Computed values

| Compound | Space group | Case | Theory | Remark | Result | experiment |
|---|---|---|---|---|---|---|
| Si | - | Cu_i-Zn_Si complex, charge 0, spin 1/2, about Cs symmetry, nucleus: Si with 4 Si at 2.36 to 2.37 Å, 3.82 Å from the atom with the most spin, mean of 2 alike | HSE | the isotropic part lacks core polarization | ²⁹Si HFC A_xx (principal value of smallest magnitude) -8.31 MHz; intermediate-magnitude principal value of the ²⁹Si hyperfine tensor -8.85 MHz; largest-magnitude principal value of the ²⁹Si hyperfine tensor -21.2 MHz | - |
| cassiterite (SnO2) | - | B_O | r2SCAN with HSE06 band edges | an unsure finite-size correction; such peaks were too low in GaN | emission peak energy for radiative electron capture in charge state +4 0.75 eV | - |
| polar orthorhombic (Pca21) Hf0.5Zr0.5O2 with Gd on 6.25% of the cation sites, Sc on 6.25% of the cation sites and compensating vacancies on 3.12% of the O sites | - | stress-free, one quasi-random Hf14Zr14Gd2Sc2O62 cell, single domain, axis 1 the long one and 3 along the polarization as counted from fluorite | DFT-LDA | not checked against measurements; the polar phase is strongly distorted | d31 8.5 pm/V; d32 -2.9 pm/V; d15 8.7 pm/V; d24 19.8 pm/V | - |
| symmetric tilt boundary on the (10-14) plane of hcp osmium, rotation axis [1-210] | - | - | r²SCAN | - | shortest Os–Os interatomic distance 2.52 Å | - |
| Mn grain boundary diffusion along the Σ9 (221)[1-10] symmetric tilt boundary in fcc Cu | - | - | r²SCAN | this method missed its lab check | energy of the segregated solute minus that at its most stable site in bulk Cu -0.11 eV | - |
| the Σ11 (441)/(-2-25)[1-10] asymmetric tilt grain boundary in bcc Ta | - | - | r²SCAN | not checked against measurements; may depend on the cell's size | ideal work of separation 4.22 J/m² | - |
| F at the Σ7 (321) symmetric tilt boundary with a [-111] tilt axis in fcc rhodium | - | substituting for Rh, 1.23 solute atoms per nm² | r2SCAN + Landauer transport | this method missed its lab check on pure metals' clean boundaries; may not be converged | additional specific resistance due to the solute 0.023 fΩ m²; specific resistance 0.526 fΩ m²; mean electron reflectivity 54.9 %; Landauer conductance per unit cross-sectional area 1.043 ×10¹⁵ S/m² | - |
| HfZrO4 | Pc | V_O-F_O complex, polar orthorhombic phase, Hf and Zr in alternate (001) planes, charge 0, spin 1/2, on the O site with 2 Hf and 1 Zr at a mean 2.11 Å and the O site with 2 Hf and 2 Zr at a mean 2.19 Å, about C1 symmetry | r2SCAN on HSE06 geometries | - | net unpaired spin on all fluorine atoms combined 0.01 electrons; net unpaired spin on all hafnium atoms combined 0.33 electrons; net unpaired spin on all oxygen atoms combined 0.28 electrons; net unpaired spin on all zirconium atoms combined 0.39 electrons | - |
| CH2CF2(ads) → CHCF2(ads) + H(ads) on the Ir(111) surface | - | - | RPBE//rev-vdW-DF2 | - | E_TS − E_IS, with the adsorbed reactant as initial state 0.44 eV; transition-state energy relative to the gas-phase reactant -0.12 eV | - |
| aqueous-phase Hf–O bond breaking by the HF2⁻ anion in hafnium silicate modeled by the HfF3-OSi(OH)3 cluster | - | 3 further explicit waters, etchant at 1 mol/L, a path on which the metal first binds the new group | PBE0-D3(BJ)/SMD//B3LYP-D4 | this method missed its lab check; the change with temperature is unreliable; the metal has fewer neighbors than in many solids, so may react far more easily than its film; the metal may hold too few waters; ωB97M-V's barriers on metals are below measured ones; forms with a further bridge, which can be much lower, were left out | lg(k/s⁻¹) per bond from Eyring theory at 80 °C and c(etchant) = 1 mol/L 5.6 | - |
| amorphous In-Ga-Zn oxide (In:Ga:Zn = 3:1:2) | - | In atom (neighbours O at 2.00, 2.08, 2.23, 2.24 and 2.25 Å; nearest metal Zn at 3.13 Å; 2.74 Å from the defect) at interstitial H (charge 0; as H on metal; nearest metals Zn at 1.7 Å, Zn at 1.9 Å, In at 2.7 Å, Ga at 3.1 Å and In at 3.3 Å) | HSE06 on r2SCAN geometries | a learned potential made the glass; the structure isn't a minimum in HSE06; this form is never the stable one in HSE06 | s-projected atomic spin population (PAW sphere) -0.002 electrons; l = 1 projected spin population in the atom's PAW augmentation sphere -0.002 electrons; n_d↑ − n_d↓ in the atom's PAW sphere 0.000 electrons | - |
| niccolite (NiAs) | - | - | r²SCAN | the lattice has imaginary phonons at 295 K in one or more functionals | a 3.6034 Å; lattice parameter c 5.0113 Å | a = 3.61, c = 5.03 Å (NiAs type, composition may deviate from nominal) |
| gas-phase dissociative electron attachment e⁻ + SiEtF3 → SiF3⁻ + C2H5 | - | - | B2GP-PLYP-D3(BJ)//ωB97X-D3(BJ) | not checked against measurements | thermochemical reaction threshold ΔE(0 K) 1.78 eV | - |
| TaCl5 on chlorinated rutile TiO2(110) (2.6 terminal Cl and 2.6 bridging Cl per nm²) | - | coverage 0.87 per nm², intact | r2SCAN+rVV10 | - | adsorbate charge state from Bader charge analysis (net charge, electron gain negative) -0.01 e; change in vacuum level on adsorption 0.10 eV | - |
| Ag at the Σ9 (114)[1-10] symmetric tilt grain boundary in bcc Mo | - | substituting for Mo, 4.75 solute atoms per nm² | r²SCAN | - | nearest-neighbor Ag-Mo distance (shortest) 2.76 Å; silver solute charge by Bader partitioning -0.32 e; normal expansion relative to the clean grain boundary 0.11 Å | - |
| Ce-doped polar orthorhombic HfO2 (Pca2₁) with Ce on 18.8% of cation sites | - | stress-free, one quasi-random Hf26Ce6O64 cell | HSE | not checked against measurements | average high-frequency dielectric constant ε_∞ 4.64 | - |